initially unpassivated tungsten (110) surface with fluorine adsorbed to an areal density of 3.5 atoms/nm², 0.85 nm² cell / r2SCAN+rVV10 (remark: from a provisional projection) / F-W ICOHP (avg.), added F attached to 2 W -2.94 eV / avg. F-W bond order from ICOBI, added F on 2 W 0.31
adsorbate-free (111) surface of CoSi2 with Si/Co/Si as its top three atomic layers, Cl atom (bonded to Si and Co of the surface; one of 2 alike) of reacted SOCl2 (split into OS (on Co and Si) and 2 × Cl (on Co and Si)), coverage 0.91 per nm² / r2SCAN on r2SCAN+rVV10 geometries (remark: other products may be lower) / ground-state partial charge on Cl from Bader analysis -0.66 e / Bader charge on core-ionised Cl, counting the hole's positive charge -0.08 e / Bader electrons gained by the adsorbate upon core-hole creation (overestimates the charge transfer) 0.49
[TaF(OH)5]− in water, octahedral, singlet / ωB97M-V/SMD//B3LYP-D4 with no outer waters / energy of the highest occupied molecular orbital -10.463 eV / energy of the lowest unoccupied molecular orbital (which may be diffuse) 0.852 eV / continuum solvation energy -308.0 kJ mol⁻¹ / magnitude of the dipole moment with the center of mass as origin 6.60 D
monoclinic hafnium dioxide, vacant oxygen site (VO), charge -1, spin 1/2, on the O site with 4 Hf at a mean 2.20 Å, about C1 symmetry, nucleus: Hf with 6 O at 2.02 to 2.29 Å, 3.27 Å from the atom with the most spin / HSE06 / Voronoi spin population of the atom 0.102 electrons / s-projected spin magnetization within the atom's PAW sphere 0.001 electrons / p contribution to the site's PAW-sphere spin magnetisation 0.001 electrons / d-projected spin magnetization within the atom's PAW sphere 0.073 electrons
P-for-Ni substitution at the CSL interface of NiAl(110) and 3C-SiC(111) (Si-terminated), one solute atom per 1.16 nm², matched at 10:14 surface cells, rotated by 10.9°, SiC strained by 1.4% and -0.6% / RPBE (remark: the same calculation in r2SCAN missed its lab check; an idealized interface, with no sites tried inside the SiC; includes a transfer of charge that parted faces wouldn't have) / Rice-Wang ΔW_sep per solute, solute retained on the cleaved SiC surface (< 0 embrittling) -1.71 eV
gas-phase dissociative electron attachment e⁻ + HfCl4(OMe2) → HfCl3(OMe2) + Cl⁻ / PBE0-D3(BJ)//ωB97X-D3(BJ) (remark: not checked against measurements) / minimum energy thermochemically required for the reaction at 0 K 1.54 eV
an isolated pair of neutral Zn and Y atoms, lowest electronic state found, relative to the separate atoms / scalar-relativistic LDA (remark: not checked against measurements) / interaction potential at an internuclear distance of 2 Å 1.990 eV / interaction potential at an internuclear distance of 2.2 Å 0.565 eV / interaction potential at an internuclear distance of 2.4 Å -0.062 eV / interaction potential at an internuclear distance of 2.6 Å -0.375 eV / interaction potential at an internuclear distance of 2.8 Å -0.534 eV
hafnium zirconate (HfZrO4) [Cmmm], interstitial carbon (C_i), with the pure elements as reservoirs / HSE06 (remark: a lower state may be missing; not checked against measurements) / midgap formation energy 3.23 eV / preferred defect charge q with the electron chemical potential at mid-gap 4 e / defect formation energy at the valence band maximum (q = +4) -7.41 eV / defect formation energy at the valence band maximum (q = -2) 12.77 eV
β-trisilicon tetranitride [P63/m], interstitial tantalum (Ta_i), charge 0, spin 1/2, about S6 symmetry, nucleus: Si with 4 N at 1.72 to 1.74 Å, 4.55 Å from the atom with the most spin, mean of 6 alike / DD-PBE0 on HSE06 geometries (remark: the isotropic part lacks core polarization) / ²⁹Si a_iso 0.69 MHz / A_dip(²⁹Si) (A∥ = A_iso + 2A_dip) -0.18 MHz
ferroelectric Pca2_1 HfO2(111) film sandwiched between N-terminated WN(0001) electrodes under short-circuit conditions, 6 cation planes thick, NiAs-type WN strained to fit the film, abrupt single-domain model, polarization counted from cubic fluorite, planes counted from the interface that the polarization points away from / r2SCAN+rVV10 (remark: not checked against measurements; the electrode is strained by up to 5.0%; an electrode reconstructed) / layer-resolved out-of-plane cation–anion polar shift (cation layer 1) 0.18 Å / layer-resolved out-of-plane cation–anion polar shift (cation layer 2) 0.19 Å / layer-resolved out-of-plane cation–anion polar shift (cation layer 3) 0.19 Å / layer-resolved out-of-plane cation–anion polar shift (cation layer 4) 0.20 Å / layer-resolved out-of-plane cation–anion polar shift (cation layer 5) 0.20 Å / layer-resolved out-of-plane cation–anion polar shift (cation layer 6) 0.28 Å
the reaction Ti(N(CH3)2)2Cl2(g) + 15/4 [AlH(CH3)2]2(g) → Al3Ti(s) + 2 Al(N(CH3)2)(CH3)2(g) + 2 Al(CH3)2Cl(g) + 1/2 AlH2(CH3)(g) + 13/2 CH4(g) / RPBE//rev-vdW-DF2 (remark: this method missed its lab check, putting depositions too far uphill) / reaction energy (electronic) -3.05 eV / free energy change of the reaction at 200 °C, 1 bar of each gas -6.29 eV / free energy change of the reaction at 300 °C, 1 bar of each gas -7.01 eV / free energy change of the reaction at 400 °C, 1 bar of each gas -7.71 eV
LaPd2Ga [Pnma], r2SCAN structure, axes c < b < a / PBEsol / specific Sharvin conductance, (111) plane 0.303 ×10¹⁵ S/m²